First-principles data

(110) surface of tungsten, initially bare, with 4.7 chlorine atoms added per square nanometer, recoil ejection of Cl from the surface, 0.85 nm² slab at 0 K, outermost Cl launched along the outward normal, 3 bonds to substrate W
functional: r²SCAN
mean length of its Cl-W bonds to the surface (before the kick): 2.55 Å
Bader charge of the kicked Cl (before the kick): -0.59 e
mean Bader charge of the W bonded to it (before the kick): 0.17 e